First-principles data

1. WTeO6 [R-3]: r²SCAN (remark: doubtful: two programs disagree under PBEsol) average distance from each atom to its closest neighbor 1.900 Å
2. Bi2Ti6N(0001) [P-3m1, no. 164], 9.6 Å thick: r²SCAN average distance from each atom to its closest neighbor 2.263 Å, vertical distance between the film's topmost and bottommost nuclei 7.880 Å, shortest interatomic contact 2.045 Å
3. MgHfAs2 [R3m], (11-20) surface, 7.6 Å film: r²SCAN average distance from each atom to its closest neighbor 2.600 Å, vertical distance between the film's topmost and bottommost nuclei 6.242 Å, shortest interatomic contact 2.549 Å
4. In4AlSb5 [I-4m2], (100) surface, 9.1 Å film: HSE average distance from each atom to its closest neighbor 2.775 Å, vertical distance between the film's topmost and bottommost nuclei 7.647 Å, shortest interatomic contact 2.651 Å
5. Te [Pm-3m], (001) surface, 6.5 Å film: r²SCAN average distance from each atom to its closest neighbor 3.187 Å, vertical distance between the film's topmost and bottommost nuclei 3.218 Å, shortest interatomic contact 3.187 Å
6. NiCo2Mo(100) [I-4m2, no. 119], 5.3 Å thick: r²SCAN average distance from each atom to its closest neighbor 2.479 Å, vertical distance between the film's topmost and bottommost nuclei 3.658 Å, shortest interatomic contact 2.452 Å
7. HfZrCSb [P-3m1], (11-20) surface, 5.1 Å film: r²SCAN average distance from each atom to its closest neighbor 2.372 Å, vertical distance between the film's topmost and bottommost nuclei 4.118 Å, shortest interatomic contact 2.154 Å
8. SrIn2SnO6, (11-20) film, about 11 Å thick (on the ordered crystal's own axes), with S for the outermost O: GGA-PBEsol average distance from each atom to its closest neighbor 2.155 Å, thickness between the outermost atoms 11.66 Å, shortest interatomic distance between a substituted site and the remainder of the film 2.392 Å